Computed values

θ-Al2O3 (C2/m), N on O's site, charge +2, spin 1/2, on the O site with 3 Al at a mean 1.83 Å, about C1 symmetry, nucleus: Al with 5 O at 1.85 to 2.01 Å and 1 N at 2.08 Å, 2.08 Å from the atom with the most spin by PBEsol on HSE06 geometries (remark: the isotropic part lacks core polarization) => isotropic ²⁷Al hyperfine coupling a -11.9 MHz, axial ²⁷Al hyperfine coupling b (A∥ = a + 2b) 1.23 MHz
a-HfO<sub>2</sub> (6.7 OH/nm²), reaction Hf(NEtMe)4 → HfC12H32N4(H)* (in which the surface's O-H bond parts, with what it took from the surface in brackets; Hf(NEtMe)4 = tetrakis(ethylmethylamido)hafnium) at a full inhibitor layer of trimethoxy(propyl)silane (bound by Si(nPr)(OMe)3 + H* → SiC5H13O2* + CH4O; 2.5 per nm²), 1.19 nm² cell, gas at 10 Pa by transition-state theory on r²SCAN+rVV10 (remark: not checked against measurements; an unconfirmed saddle; one patch of a glass that a learned potential made; with estimated vibrations) => Arrhenius activation energy of the reaction from the adsorbed state (250 °C) 1.92 eV, log10 of the prefactor of the reaction from the adsorbed state in s⁻¹ (250 °C) 9.4, log10 of the rate constant of the reaction from the adsorbed state in s⁻¹ (250 °C) -9.2, log10 of the forward rate per site in s⁻¹, ignoring the reverse reaction (250 °C) -19.5
Y,Ta-codoped polar orthorhombic ZrO<sub>2</sub> (Pca2₁) with 6.25% Y and 6.25% Ta on the cation sites, (001) film at 0% biaxial strain, one quasi-random Zr28Y2Ta2O64 cell, uniform polarization reversal with oxygen crossing the cation planes, through Pbcm by r²SCAN+rVV10 => volume per cation site (at the transition state) 33.25 Å³, theoretical band gap (at the transition state) 4.22 eV
monoclinic ZrO<sub>2</sub>(-111), hydroxylated (4.5 bridging OH per nm²), reaction [C4H8O]H* + Hf(NMe2)4 → [C4H8O]Hf(NMe2)3* + HNMe2 (Hf(NMe2)4 = tetrakis(dimethylamido)hafnium) at a full inhibitor layer of butanal (bound by butanal + H* → C4H9O*; 3.0 per nm²), less one molecule per cell,, 1.33 nm² cell, gas at 10 Pa by transition-state theory on rev-vdW-DF2//r²SCAN+rVV10 (remark: not checked against measurements; an unconfirmed saddle; the separated products may be too high; with estimated vibrations) => log10 of the net rate per site in s⁻¹, ignoring competing reactions (150 °C) -1.7, log10 of the net rate per site in s⁻¹, ignoring competing reactions (250 °C) -2.9, log10 of the net rate per site in s⁻¹, ignoring competing reactions (350 °C) -3.8